Simulation summary

According to EAM (force field), PtZr [Pm-3m] has a G_VRH of 26.43 GPa, a Young's modulus (Voigt–Reuss–Hill average) of 74.92 GPa, a second-order elastic constant C11 of 159.5 GPa, a second-order elastic constant C12 of 147.2 GPa, a second-order elastic constant C44 of 61.69 GPa and a ν_VRH of 0.417.

According to TPSS, Ti2TaWRu4 [P4/mmm, #123] has a density of states N(E) averaged over approximately EF ± 0.2 eV of 1.197 states/eV per atom.

According to PBE, Ba3ZrTi2O9 [Cmmm, #65] (+1.6% strain applied along the [100] axis) has a volume per atom of 14 Å3/atom.

According to PBE+D3(BJ), TaMo3S8 [Pmm2] (-0.8% uniaxial strain along [001]) has a volume per atom of 17 Å3/atom.

According to PBEsol, AgAlHf2O6 [P4/mmm, #123] (remark: doubtful) has a density of states N(E) averaged over approximately EF ± 0.2 eV of 0.164 states/eV per atom.

According to PET-OMat-S+D3(BJ) (machine-learned potential), LiCaSb [P4/nmm, #129] (+3% biaxial strain in (001), no Poisson relaxation) (remark: without LO-TO splitting) has a highest-frequency Γ mode without LO–TO splitting of 372 cm-1.

According to PBE, a sheet of PtZrTiS6 has an average nearest-neighbor distance ⟨dNN⟩ of 2.445 Å, a thickness between the outermost atoms of 2.879 Å, a cell parameter a of 6.044 Å and a Pt-site bond length averaged over the 6 nearest neighbours of 2.429 Å.

At the r2SCAN+rVV10 level, Ge2Ga2Te5 [P-3m1, #164] ((0001)-plane biaxial strain: +1.2%) shows a perpendicular strain ε⊥ along the (0001) normal of -0.992 %.